compound, functional, remark, 0 K thermochemical threshold energy [eV]
gas-phase reaction e + SiF2Br → SiF2 + Br⁺ + 2e, ωB97M-V//ωB97X-D3(BJ), not checked against measurements, 13.40
the gas-phase dissociative ionization e⁻ + SiF3(OCH2CF3) → SiF3 + OCH2CF3⁺ (rearranged) + 2 e⁻, PBE0-D3(BJ)//ωB97X-D3(BJ), not checked against measurements, 13.03
gas-phase dissociative electron attachment e⁻ + SnH2Me2 → SnHMe2⁻ + H, ωB97M-V//ωB97X-D3(BJ), not checked against measurements, 1.64
electron-attachment-induced cleavage of vapor-phase TeO2F into neutral TeOF and the atomic oxygen anion, CCSD(T)//ωB97X-D3(BJ), not checked against measurements, 1.12
gas-phase dissociative ionization e⁻ + TiCp(NH2) → TiCp⁺ + NH2 + 2 e⁻, ωB97M-V//ωB97X-D3(BJ), not checked against measurements, 9.69
electron-attachment-induced cleavage of vapor-phase SiH2Br into neutral SiHBr and the atomic hydrogen anion, r²SCAN-D4//ωB97X-D3(BJ), not checked against measurements, 2.05
gas-phase dissociative ionization e⁻ + Zr(OMe)4(CO) → Zr(OMe)4 + CO⁺ + 2 e⁻, B2GP-PLYP-D3(BJ)//ωB97X-D3(BJ), not checked against measurements, 14.13
electron-attachment-induced cleavage of vapor-phase IrCl2(NH2) into neutral IrCl(NH2) and the atomic chlorine anion, PBE0-D3(BJ)//ωB97X-D3(BJ), "not checked against measurements; includes a large, rough spin-orbit shift; a ground state's spin is unsure", -0.27